DFT results

## hexagonal AuBaZn (P6̄m2, #187)
r2SCAN meta-GGA results
mean Bader basin volume (Ba): 28.1 Å³
mean Bader basin volume (Au): 33.2 Å³
mean Bader basin volume (Zn): 22.4 Å³

## orthorhombic CaGe₂La₃ (Pmc2₁, #26)
r2SCAN meta-GGA results
mean Bader basin volume (Ca): 16.6 Å³
mean Bader basin volume (La): 28.5 Å³
mean Bader basin volume (Ge): 39.0 Å³